Computed values

* rutile SnO2 (space group P42/mnm), rhenium substitutional on tin: DD-RSH-CAM shortest Re–O separation, defect charge 0 2.03 Å, off-centre displacement of the Re atom at charge 0 0.00 Å
* t-ZrO2, rhenium substitutional on zirconium: r²SCAN shortest Re–O separation, defect charge -1 2.09 Å, off-centre displacement of the Re atom at charge -1 0.00 Å